{"formula": "TaWMoP3", "sg": "Pmm2", "case": "neutral Ta vacancy (site 1 of 2), 48-atom cell", "xc": "r2SCAN", "average outward relaxation of the first-neighbor shell around the defect [Å]": -0.077, "maximum host-atom displacement Δr_max [Å]": 0.100}
{"formula": "Sr₃Al₂Hf₃O₁₂", "sg": "R3", "case": "neutral Al monovacancy (V_{Al}) (site 2 of 2), 40-atom cell", "xc": "r2SCAN", "average outward relaxation of the first-neighbor shell around the defect [Å]": 0.220, "maximum host-atom displacement Δr_max [Å]": 0.314}